Simulation summary

Formula  Theory  Valence offset (film less substrate) [eV]  Conduction offset (film less substrate) [eV]
CeO2(111) grown on Pd3P2S8(0001)  r2SCAN+rVV10 with HSE06 band edges  0.0289  0.983
P42/nmc HfO2(001) on P4/nmm Bi2OS2(001)  r2SCAN+rVV10 with HSE06 band edges  -3.28  2.08
R-3m AgInO2(01-12) on Fd-3m Si(111), fit 2  r2SCAN+rVV10 with HSE06 band edges  -1.20  -0.698
CaF2(111) grown on RuSi(100), lattice match 2  r2SCAN+rVV10 with HSE06 band edges  -5.75  3.04
BeO(11-20) grown on BeF2(10-11)  r2SCAN+rVV10 with HSE06 band edges  4.70  3.23
I-42m Cu2CdGeSe4(103) on I-42d CuInSe2(103)  r2SCAN+rVV10 with HSE06 band edges  0.0356  0.122
t-ZrO2(100) grown on Mg3P2O8(011)  r2SCAN+rVV10 with HSE06 band edges  0.572  -0.980
Rb2PtS2(011) grown on ZnO(10-10)  r2SCAN+rVV10 with HSE06 band edges  1.62  1.51
ScN(100) grown on MgBr2(0001)  r2SCAN+rVV10 with HSE06 band edges  3.99  -0.548
C2/c SrSiO3(11-1) on C2/m Ca3V2O8(100)  r2SCAN+rVV10 with HSE06 band edges  -0.701  0.754
ZrGeO4(001) grown on SnTe(100)  r2SCAN+rVV10 with HSE06 band edges  -4.82  0.749
GaP(110) grown on CaGeN2(110), lattice match 2  r2SCAN+rVV10 with HSE06 band edges  0.869  -0.928